Compound & Symmetry & System & Theory & Remark & Magnetic moment [μB per atom] \\
\hline
S$_6$TaV$_2$ & R-3 & - & v2-sregTM & - & 0.3 \\
ordered Hf$_{0.5}$Ti$_{0.5}$Fe$_5$ & C2/m & - & AM05 & doubtful & 1.7 \\
Hf3VCN3 & Pmmm & on the lattice of Hf3TiCN3 & DFT (LDA) & doubtful & 0.2 \\
Ag$_2$MnSe$_4$Sn & I-42m & - & DFT-r2SCAN & - & 0.6 \\
Cr3WSb8 & P422 & -3.6% biaxial strain in the (110) plane & DFT-HSE06 & - & 0.9 \\
Fe4AlGaB4 & C2/m & - & DFT-r2SCAN & - & 0.6 \\
Fe$_6$SiZn & P4/mmm & - & DFT-r2SCAN & doubtful: it relaxed to a cell whose proportions differ from the given one's by over 8% & 1.9 \\
ordered Pt$_4$CoZn$_{0.5}$Hg$_{0.5}$ & I4/mmm & - & DFT-PBEsol & - & 0.5 \\